Simulation summary

At the r²SCAN+rVV10 and PBEsol+U level, AgMnInTe3 (Cm) shows a largest longitudinal piezoelectric stress constant of 0.14 C m⁻², a largest longitudinal piezoelectric charge coefficient of 3.8 pC/N, a largest piezoelectric shear constant d of 5.0 pC/N, an absolute value of the hydrostatic piezoelectric charge coefficient of 0.7 pC/N, a max. longitudinal piezo voltage constant g of 36.1 mV m/N and a maximum k_t² of 0.3 %.
According to r2SCAN, Ge3N4 (I-43d) has a largest longitudinal piezoelectric stress constant of 0.28 C m⁻², a largest longitudinal piezoelectric charge coefficient of 0.9 pC/N, a largest piezoelectric shear constant d of 1.5 pC/N, an absolute value of the hydrostatic piezoelectric charge coefficient of 0.0 pC/N, a max. longitudinal piezo voltage constant g of 8.7 mV m/N and a maximum k_t² of 0.2 %.
At the r²SCAN+rVV10 and r²SCAN level, KLaSiSe4 (P21) shows a largest longitudinal piezoelectric stress constant of 0.75 C m⁻², a largest longitudinal piezoelectric charge coefficient of 16.2 pC/N, a largest piezoelectric shear constant d of 17.8 pC/N, an absolute value of the hydrostatic piezoelectric charge coefficient of 10.1 pC/N, a max. longitudinal piezo voltage constant g of 123 mV m/N and a maximum k_t² of 8.6 %.
At the r2SCAN level, ScRhTe (F-43m) shows a largest longitudinal piezoelectric stress constant of 0.29 C m⁻², a largest longitudinal piezoelectric charge coefficient of 2.7 pC/N, a largest piezoelectric shear constant d of 4.6 pC/N, an absolute value of the hydrostatic piezoelectric charge coefficient of 0.0 pC/N, a max. longitudinal piezo voltage constant g of 14.8 mV m/N and a maximum k_t² of 0.2 %.